Simulation summary

rev-vdW-DF2 predicts that the TS for inward diffusion of F at Al-terminated NiAl(100) (1.5 × 10¹⁴ F atoms/cm², between the preferred subsurface site in the top 2.15 Å and the preferred site 2.15–4.3 Å deep) has a frequency ν of the softer of the two F vibrations perpendicular to the diffusion path, host held fixed of 316 cm-1 and a F local vibrational mode (LVM) frequency, higher of two normal to the migration path, host frozen of 403 cm-1.